Computed values

Calculations on SiF₃-SiF₃ + F⁻ in water, Si-Si bond cleavage (cluster model of silicon) (3 further explicit waters, etchant at 1 mol/L, associative path) with LC-ωPBE-D3(BJ)/SMD//B3LYP-D4 (remark: this method missed its lab check) yield a fourth-intermediate Gibbs energy measured from the separated reactants, with the bond broken and a new group on the center, 25 °C of -12.1 kJ mol⁻¹ and a ΔG(separated reactants → product complex) at 25 °C of -150.1 kJ mol⁻¹.